Pt(111)/w-Al0.67Sc0.33N(0001)/Pt(111) capacitor in short circuit, 8 cation planes thick, ordered alloy with zigzag chains of the rarer cation, fcc Pt strained to fit the film, single domain, with In in place of all the outermost cations at its top interface, polarized away from the top interface / HSE06 band edges on the r2SCAN+rVV10 line-up (remark: this method missed its lab check; an interface reacted) / n-type SBH (polarization away from the interface): 2.86 eV / electron barrier height for polarization directed toward the interface: 2.39 eV / hole Schottky barrier height with polarization pointing away from the interface: 1.23 eV / hole Schottky barrier height with polarization pointing toward the interface: 1.69 eV
a-In-Ga-O (cation ratio In:Ga = 3:1), O atom (bonded to 4 In; 2.56 Å from the defect) at an O vacancy holding two H (charge 0; as two H on metals; the missing O was bonded to 4 In; nearest metals In at 2.2 Å, In at 2.2 Å, In at 2.2 Å, In at 2.4 Å and In at 3.7 Å) / r²SCAN (remark: such values missed their lab check; a learned potential made the glass) / C_Q(¹⁷O): -1.76 MHz / η (EFG): 0.46
ZnInGaO4 (R3m), Nb on In's site, ordered model, charge +2, no free-carrier scattering, 1e20 defects/cm³ / PBEsol (partly with r2SCAN force constants) + T-matrix and Boltzmann transport (remark: the same calculation in r2SCAN missed its lab check on dopants that give free carriers; the change in the bonds probably reaches beyond the atoms calculated; the real, disordered material conducts heat much less well) / average phonon-defect scattering rate at 3 THz due to the mass difference only: 10 ns⁻¹
sapphire (Al2O3), nearest-neighbor Zr_Al–Hf_Al pair, charge +1, spin 1/2, about C3 symmetry, nucleus: Zr with 6 O at 2.02 to 2.18 Å, part of the defect and with the most spin / DD-PBE0 on HSE06 geometries (remark: hardly checked against measurements for such a metal; the orbital term is left out, and may be large; the isotropic part lacks core polarization) / ⁹¹Zr anisotropic hyperfine coupling constant b (A∥ = a + 2b): -10.6 MHz
bare GaAs(110) surface, surface As atom (bonded to 3 Ga, and to Si of the adsorbate; 0.4 Å below the adsorbate-free surface's top heavy atom) beside reacted SiH2I2 (split into H2ISi (on As) and I (on Ga)), 0.74 nm⁻² coverage / HSE06 ΔSCF on r2SCAN+rVV10 geometries (remark: its lab check passed, but had no case like this; other products may be lower) / As 3d5/2 relative binding energy (substrate line set to zero): 0.57 eV
MgAl2O4 spinel (Fd-3m), Br on O's site, with the pure elements as reservoirs / HSE (remark: not checked against measurements) / defect formation enthalpy with the Fermi energy at midgap: 5.68 eV / preferred defect charge q with the electron chemical potential at mid-gap: 1 e / formation energy in the +2 charge state with the Fermi level at the valence band maximum: 2.00 eV / formation energy in the +1 charge state with the Fermi level at the valence band maximum: 2.09 eV
A-type La2O3, nearest-neighbor Si_La–Ge_La pair, charge +1, spin 1/2, about C1 symmetry, nucleus: La with 7 O at 2.31 to 3.01 Å, 4.88 Å from the atom with the most spin / PBEsol on HSE06 geometries (remark: this charge is never the stable one) / atomic spin population (Voronoi partitioning): 0.006 electrons
ordered Hf0.5Zr0.5O2 (Cmmm), Ba_Hf, best-case growth conditions for incorporation, μ_Ba = -5.74 eV and μ_Hf = -9.21 eV with the elemental standard states as zero / r2SCAN with HSE06 band edges + a polaron self-interaction correction (remark: the host itself is unstable; the chemical potentials are unsure; not converged with the cell's size; not checked against measurements) / formation energy in the -1 charge state with the Fermi level at the valence band maximum: 6.79 eV
SiH3Cl(ads) → SiH2Cl(ads) + H(ads) on Si-terminated RhSi(011), MnP structure with axes b < a < c, at an F precoverage of 10.1 nm⁻², surface cell area 1.58 nm² / harmonic transition-state theory on optB88-vdW//rev-vdW-DF2 (remark: the same calculation in rev-vdW-DF2 missed its lab check on clean surfaces' barriers; the surface itself rearranges; the layer rearranges into a lower form than its reference; an adsorbed state may be short-lived; the layer has a lower arrangement that the search missed; the saddle has no imaginary mode on a rigid slab; counts from the reactant's rearranged layer; may include a further rebuilding of the surface; the saddle is mainly another motion than the bond's breaking) / decadic logarithm of the forward rate coefficient in s⁻¹ at 200 °C: 10.6 / decadic logarithm of the forward rate coefficient in s⁻¹ at 300 °C: 10.8 / decadic logarithm of the forward rate coefficient in s⁻¹ at 400 °C: 10.9
a free-standing (001) film of 2 cation layers cut from polar orthorhombic (Pca21) ZrO2, polar axis c, 1×2 cell, with 1 × (O²⁻ added on the positive face and O²⁻ taken off on the negative face) per 53 Å² cell, faces named by its polarization as cut / r2SCAN+rVV10 (remark: not checked against measurements; the film left that phase as it relaxed, and what it became depends on the search) / half the slab's total excess 2D stress along the 5.06 Å lattice vector (tensile positive): -0.50 N/m / surface excess stress per side of the slab, at right angles to the 5.06 Å cell axis (negative if compressive): 0.74 N/m / absolute off-diagonal in-plane component of the excess stress tensor per face, with one axis along the 5.06 Å cell edge: 0.01 N/m
hydroxylated monoclinic HfO2(-111) surface (2.3 terminal OH/nm², 2.3 bridging OH/nm²), C atom (in C4H10Ga; bonded to 2 H, C and Ga; one of 2 alike) of the adsorbed product of the step O-H* + GaEt3 → O-GaEt2* + C2H6, 0.76 nm⁻² coverage / r2SCAN on r2SCAN+rVV10 geometries (remark: the product may have lower forms) / Bader charge on C in the ground state: -0.32 e / Bader charge of C with the core hole (hole charge included): -1.17 e / screening electrons gained by the adsorbate with the core hole (Bader count, which overstates charge transfer): 0.14 / initial-state ΔBE(C 1s) range across like atoms (max − min): 0.35 eV
C (Fd-3m), Cr_C, charge -1, spin 1/2, about D2d symmetry, nucleus: C with 4 C at 1.50 to 1.56 Å, 2.56 Å from the atom with the most spin, mean of 4 alike / r2SCAN on HSE06 geometries / atomic spin population (Voronoi partitioning): 0.016 electrons
charge-compensated Al-doped tetragonal Hf0.5Zr0.5O2 (P42/nmc) with Al on 12.5% of cation sites and vacancies on 3.12% of O sites, coherent with the (111) plane of the polar phase at 0% biaxial strain, in its own most stable orientation, one SQS supercell (Hf14Zr14Al4O62) / HSE06 on r2SCAN+rVV10 geometries (remark: not checked against measurements; the polar phase is strongly distorted; a more distorted form of the stress-free polar phase is lower; the tetragonal cell is distorted, and is tetragonal only on average) / highest occupied state relative to that of the polar Pca2_1 film (anion alignment): 0.01 eV / E_CBM − E_CBM(polar Pca21 film), aligned at the anions: 0.53 eV
zirconium at the Σ9 (114)[1-10] symmetric tilt grain boundary in fcc copper, Cu substitutional site, 3.6 Å off the boundary plane, 1 solute/1.08 nm² / r²SCAN (remark: this method missed its lab check) / E_seg relative to a substitutional site in bulk Cu (negative if bound): -0.28 eV
decomposition of TaI* to Ta* and I* on the (110) surface of Al3Ta, Al-terminated and precovered with 17.2 Al per nm², surface cell area 1.4 nm² / optB88-vdW//rev-vdW-DF2 (remark: this method puts whole depositions too far uphill; the surface itself rearranges; an adsorbed state may be short-lived) / ΔE of reaction with adsorbates at infinite separation: 0.73 eV
O-covered Ir(111) (0.25 ML, fcc sites, 2×2), surface Ir atom (bonded to O and 9 Ir, and to C and Co of the adsorbate; 1.2 Å below the adsorbate-free surface's top heavy atom) beside intact adsorbed Co(CO)3(NO), 0.98 nm⁻² coverage / r2SCAN+rVV10 (remark: partly dissociated, with a bond stretched by over 18%; at best metastable, as a reacted form is lower) / iridium–oxygen bond length: 2.07 Å / length of the shortest iridium–iridium bond: 2.63 Å / max. Ir-Ir bond distance: 2.86 Å / d(Ir–C_ads): 2.16 Å / d(Ir–Co_ads): 2.52 Å
reaction Ni(iPr-amd)2(g) + 1/2 [AlCl3]2(g) + 1/2 H2(g) → NiAl(s) + 2 CH3CH(CH3)NC(CH3)NC(CH3)CH3(g) + 3 HCl(g), iPr-amd: N,N'-diisopropylacetamidinate / ωB97M(2) with measured sublimation enthalpies and rev-vdW-DF2's formation energy of the solid (remark: the same calculation in ωB97M-V missed its lab check) / ΔH_rxn(298 K): 3.36 eV
transformation of H2O2 plus Si(OH)2(NHSiH3)(CH2SiH3) into SiH3(NH2) plus Si(OH)2(OOH)(CH2SiH3) under aqueous conditions, purely implicit solvation in pure water, undissociated molecules at 1 M / PBE0-D3(BJ)/SMD//B3LYP-D4 (remark: checked against only a few measurements) / Gibbs free energy of reaction at 25 °C: -11.2 kJ/mol
clean Si(001)-2×1, calculated in a cell of four dimers, neutral Al atom on Si's site, 1.18 nm² cell / r2SCAN+rVV10 (remark: includes a rearrangement of the surface) / mean Al–host bond distance with Al in the 2nd atomic layer: 2.48 Å
rutile GeO2 (P42/mnm), Pd on Ge's site, net spin 0 μB at charge 0 and 1 μB at charge -1 / HSE / acceptor ionization energy (0/-1): 2.90 eV / (0/-1) thermodynamic transition level below the conduction band edge: 0.88 eV
a-In-Ga-O (cation ratio In:Ga = 1:1), O atom (neighbours Ga at 1.88 Å (which has 4 O), Ga at 2.00 Å (6 O), In at 2.27 Å (6 O), In at 2.43 Å (6 O)), quenched, defect-free, sample ID 6, 1 eV broadening applied, energy calibrant: measured ZnO peak / LAK with a full core hole on r2SCAN geometries (remark: such values missed their lab check; a learned potential made the glass) / O K-edge absorption threshold (taken at a cross-section of 0.25 Mb): 532.04 eV / center of mass of the O K-edge XAS spectrum between 528 and 548 eV: 538.62 eV / O K-edge XANES peak energy (peak 1 of 2): 533.7 eV / O K-edge absorption peak energy (2nd of 2 peaks): 537.6 eV
a-SiO2 with OH coverage of 4.1 nm⁻², O atom (in a molecule with no bond to the surface; bonded to H and C; accepting 2 H bonds from O, donating an H bond to O) of intact adsorbed tBuOH, 0.69 nm⁻² coverage / r2SCAN ΔSCF on r2SCAN+rVV10 geometries (remark: its lab check passed, but had no case like this; one small patch, and a learned potential made the glass; the surface is metastable, as it has a lower form) / E_B(O 1s) (adsorbate-free surface E_vac = 0, calibrated to one experimental line): 538.72 eV / O 1s relative binding energy (substrate line set to zero): 0.51 eV / O 1s XPS shift due to initial-state effects, measured from the substrate's own peak: 0.51 eV / final-state relaxation term in BE(O 1s) − BE(substrate O 1s): 0.00 eV
PtO(cod)* → PtO* + cod* over the Pt(111) slab, cod: 1,5-cyclooctadiene / harmonic transition-state theory on RPBE//rev-vdW-DF2 (remark: a much lower path may exist; DFT didn't follow the whole path) / decadic logarithm of the forward rate coefficient in s⁻¹ at 200 °C: -12.9 / decadic logarithm of the forward rate coefficient in s⁻¹ at 300 °C: -8.4 / decadic logarithm of the forward rate coefficient in s⁻¹ at 400 °C: -5.3 / log₁₀(k_−1/s⁻¹), reverse step, per site with θ = 1 for each reacting adsorbate, T = 300 °C: 0.2
the aqueous reaction CH3C(O)OOH + GeF(OH)(GeH3)2 → CH3COOH + GeF(OH)(GeH3)(OGeH3), undissociated molecules at 1 mol/L in pure water, no explicit solvent / ωB97M-V/SMD//B3LYP-D4 (remark: checked against only a few measurements) / Gibbs free energy of reaction at 25 °C: -379.2 kJ/mol / Δ_rE (electronic): -385.7 kJ/mol
SiC (P63mc), interstitial Al at the C core of the basal 90° Shockley partial, 4H polytype, Burgers vector 1/3⟨1-100⟩, line along ⟨11-20⟩, glide plane (0001), core structure: glide set, with the double-period reconstruction, one defect per 12.3 Å of line / HSE06 on r2SCAN geometries (remark: the same calculation in r2SCAN missed its lab check in Si) / defect–dislocation binding energy at midgap E_F, q = +1 at the core and q = +3 in the bulk, positive for attraction: 3.46 eV / dislocation binding energy of the defect with charge +3, positive if attractive: 1.76 eV / dislocation binding energy of the defect with charge +1, positive if attractive: 4.67 eV
clean Al(111), Cl atom (in BCl2; bonded to B) of the adsorbed product of the step BCl3 → BCl2* + Cl*, 0.91 nm⁻² coverage / r2SCAN ΔSCF on r2SCAN+rVV10 geometries (remark: not checked against measurements; the product may have lower forms) / BE(Cl 2p3/2) + Φ(adsorbate-free surface) − BE(Cl 2p3/2, Cl bonded to B in BCl3 gas): -3.90 eV / Cl 2p3/2 BE shift, initial-state part (adsorbate-free surface WF added, reference: Cl bonded to B in gas-phase BCl3): -1.01 eV / electronic relaxation part of the work-function-corrected chlorine 2p3/2 XPS shift vs. Cl attached to B in BCl3 vapour (Φ of the adsorbate-free surface added): -2.89 eV
the gas-phase protolysis MoF5 + (CH3)3CNH2 → Mo((CH3)3CNH)F4 + HF / r2SCAN-D4//ωB97X-D3(BJ) (remark: the same calculation in ωB97M-V missed its lab check on transition metals' reaction enthalpies) / ΔH_rxn at 298 K: -37.4 kJ/mol
silicon vacancy close to the Si(001)/Al2O3 interface, 1.8 Å into the Si from interface 2, the lower (001) face of Si against Al2O3, at a site bonded to 4 Si / r²SCAN (remark: one site in one model; one charge is only metastable; the defect moves or rebonds away from this site; includes a wider rearrangement of the stack; not converged with the cell's size; the same calculation in HSE06 missed its lab check) / +2/0 trap level above the silicon valence band edge: -0.44 eV
dissociation of adsorbed Si3H8 into SiH3SiHSiH3* and H* on Si-terminated CoSi2(111) bearing 3.4 acetylacetonate per nm², 1.49 nm² cell, acac: acetylacetonate / r2SCAN+rVV10//rev-vdW-DF2 (remark: the same calculation in rev-vdW-DF2 missed its lab check on clean surfaces' barriers; the layer has a lower arrangement that the search missed; the barrier may be too high, as the path starts above the reactants' lowest state; the surface itself rearranges; the layer rearranges into a higher form than its reference, and a lower one may exist; the barrier may be too low, as DFT didn't follow the whole path; the top lies below the separated reactants or products) / forward barrier E_a,fwd, referenced to the adsorbed reactant: -0.10 eV / transition-state energy relative to the gas-phase reactant: -0.44 eV
cyclo[C(CHCH)CH(O)CHCHCH]* → cyclo[C(CHC)CH(O)CHCHCH]* + H* on Rh(100) / optB88-vdW//rev-vdW-DF2 (remark: not checked against measurements) / ΔE of reaction with adsorbates at infinite separation: 0.07 eV
MoSi2 (I4/mmm), Hf_Mo / r²SCAN (remark: not checked against measurements; may not be converged with the cell's size) / dissolution energy of Hf with elemental bulk Hf and Mo as reference states: 1.26 eV
Al occupying an interfacial Si site in the coherent C54 TiSi2(001)/O-terminated α-quartz SiO2(0001) heterostructure, one solute in every 0.59 nm², 1:1 surface cells coincident, 0.1° twist, SiO2 lattice strained by -2.9% and -3.4%, axes ordered from a (shortest) to c (longest) / GGA-PBEsol (remark: the same calculation in r2SCAN missed its lab check; an idealized interface, with no sites tried inside the SiO2; the conductor would break within itself first; the fracture surfaces are metastable; the bare oxygen-rich face may have a lower form) / ΔW_sep per solute atom (Rice-Wang), solute on the TiSi2 fracture surface, negative for embrittlement: 1.17 eV